DFT results

r²SCAN+rVV10 gives melt-quenched amorphous Se46Ge40In14 (remark: a learned potential made the glass) a c_v (harmonic, 500 K) of 0.301 J g⁻¹ K⁻¹ and a c_v (harmonic, 600 K) of 0.303 J g⁻¹ K⁻¹.

r²SCAN+rVV10 predicts that amorphous Sb25Ge19Se56 (remark: a learned potential made the glass) has a site-averaged Ge Born charge of 2.34 e, a site-averaged Sb Born charge of 2.56 e and a site-averaged Se Born charge of -1.90 e.